Calculated properties

amorphous InGaZnO4 (cooled at 270 K/ps), Ga atom (neighbours O at 1.81, 1.89, 1.95 and 2.17 Å; H at 1.58 Å; nearest metal Zn at 2.88 Å; 1.58 Å from the defect) at interstitial H (charge -1; as H on metal; nearest metals Ga at 1.6 Å, Ga at 2.2 Å, In at 2.2 Å, Ga at 2.8 Å and Zn at 3.0 Å); HSE06 on r2SCAN geometries (remark: such values missed their lab check; a learned potential made the glass; usually not the lowest form at this charge); ⁷¹Ga QCC (C_Q): 15.9 MHz; electric field gradient asymmetry parameter: 0.75
amorphous Ga2O3, Ga atom (bonded to 4 O at 1.84 to 1.89 Å), defect-free, quenched sample 4; r²SCAN (remark: such values missed their lab check; a learned potential made the glass); ⁷¹Ga QCC (C_Q): -8.6 MHz; electric field gradient asymmetry parameter: 0.26